DFT results

DFT-HSE06 run on baddeleyite-type hafnium(IV) oxide, In_Hf-F_O pair, charge +1, spin 1/2, on the O site with 3 Hf at a mean 2.08 Å, about C1 symmetry, nucleus: Hf with 7 O at 2.04 to 2.20 Å, 2.14 Å from the atom with the most spin (remark: the isotropic part lacks core polarization) finished: ¹⁷⁷Hf HFC principal value A_ii (lowest in magnitude) = -17.1 MHz, principal component of A(¹⁷⁷Hf) with the second-largest magnitude = -18.5 MHz, largest-magnitude principal value of the ¹⁷⁷Hf hyperfine tensor = -20.1 MHz